Computed values

## zinc-blende InP in F-43m, F on P's site, neutral, F relaxed off the site, like an interstitial beside a vacancy
hybrid DFT (HSE06) results
remark: rough, as an atom is too loosely held to be harmonic
spring constant for stretching between fluorine and each of the 2 closest indium atoms adjacent to it or to its initial position: 3.4 eV/Å²
stretching constant k(F–In) for the 3rd–4th nearest In among atoms neighboring F or its starting site: -0.1 eV/Å²